Simulation summary

Within r2SCAN+D4, a sheet of Bi2Se2Te (R3m) (2 layers) (remark: doubtful) is found to have an IP of 5.13 eV.